Computed values

## α-cristobalite SiO2(101) surface with 4.9 single silanol groups per nm², band of the Si-O stretch of OH bonded to Si (mixed with the bend of OH bonded to Si; motion of the slab's own bonds; 7 modes per cell) at the reacting site before the step O-SiMe3* + Al2Me6 → O-Al2Me5* + SiMe4 (earlier: SiMe3(NMe2) binds at O-H and loses NMe2 as HNMe2), 1.6 nm² cell
PBEsol results
remark: not checked against measurements; rough, from few k-points
IR intensity per cell summed over both in-plane directions: 800 km/mol